| Crystal | Symmetry | System | Method | Result | lab value |
|---|---|---|---|---|---|
| Sc7W3O20 | P21212 | - | r2SCAN+U | crystallographic density D_x 5.64 g/cm3; formation energy ΔE_cp relative to the most competing phases 35 meV/atom | - |
| fergusonite erbium orthotantalate | C2/c, monoclinic | - | DFT-r2SCAN | crystallographic density D_x 9.54 g/cm3; formation energy ΔE_cp relative to the most competing phases -65 meV/atom | - |
| CsLa4Ni9ZnGe10 | Cc | - | DFT-r2SCAN | crystallographic density D_x 7.10 g/cm3; formation energy ΔE_cp relative to the most competing phases 45 meV/atom; cohesive energy E_c 4.52 eV per atom; electronic density of states at the Fermi level N(E_F) 0.51 per eV per atom | - |
| triclinic TiMoGa2Ge2 | P1, triclinic | - | DFT-r2SCAN | crystallographic density D_x 7.69 g/cm3; cohesive energy E_c 4.24 eV per atom; electronic density of states at the Fermi level N(E_F) 0.358 per eV per atom | - |
| tetragonal dinickel boride | I4/mcm, tetragonal | - | DFT-r2SCAN | crystallographic density D_x 8.32 g/cm3; formation energy ΔE_cp relative to the most competing phases -20 meV/atom; cohesive energy E_c 5.45 eV per atom; electronic density of states at the Fermi level N(E_F) 0.57 per eV per atom | density 7.9 g/cm³ (298 K) |
| tetragonal ordered Sn0.25Ge0.75 | P-4m2, tetragonal | - | DFT-r2SCAN | crystallographic density D_x 5.42 g/cm3; formation energy ΔE_cp relative to the most competing phases 48 meV/atom; cohesive energy E_c 3.68 eV per atom; electronic density of states at the Fermi level N(E_F) 0.02 per eV per atom | - |
| hexagonal ordered Zr0.5Ti0.5Ni3 | P63/mmc, hexagonal | - | DFT-r2SCAN | crystallographic density D_x 8.43 g/cm3; formation energy ΔE_cp relative to the most competing phases 29 meV/atom; cohesive energy E_c 5.21 eV per atom; electronic density of states at the Fermi level N(E_F) 0.20 per eV per atom | - |
| tetragonal KTlBr4 | I4mm, tetragonal | - | r2SCAN+rVV10 | crystallographic density D_x 4.46 g/cm3; formation energy ΔE_cp relative to the most competing phases 93 meV/atom; cohesive energy E_c 2.51 eV per atom | - |
| monoclinic Sr2BiInO6 | P21/c, monoclinic | - | DFT-r2SCAN | crystallographic density D_x 6.95 g/cm3; formation energy ΔE_cp relative to the most competing phases -27 meV/atom; cohesive energy E_c 4.69 eV per atom | - |
| trigonal KZr10O2N9 | P-3m1, trigonal | - | DFT-r2SCAN | crystallographic density D_x 6.73 g/cm3; formation energy ΔE_cp relative to the most competing phases 28 meV/atom; cohesive energy E_c 6.91 eV per atom; electronic density of states at the Fermi level N(E_F) 0.22 per eV per atom | - |
| triclinic CsMg4Ga4AlTe12 | P1, triclinic | - | DFT-r2SCAN | crystallographic density D_x 4.58 g/cm3; cohesive energy E_c 3.02 eV per atom | - |
| monoclinic Ti5Re23Cu | Cm, monoclinic | no spin | DFT-r2SCAN | crystallographic density D_x 17.39 g/cm3; cohesive energy E_c 7.14 eV per atom; electronic density of states at the Fermi level N(E_F) 0.689 per eV per atom | - |